Crystal  Space group  System  Method  Computed largest energy gap near the Fermi level [eV]  Computed energy gap between occupied and unoccupied states [eV]
SrAlSiN3  P21  P substituting for N (next to 1 Al and 2 Si), 1 in 24  HSE06  4.211  4.211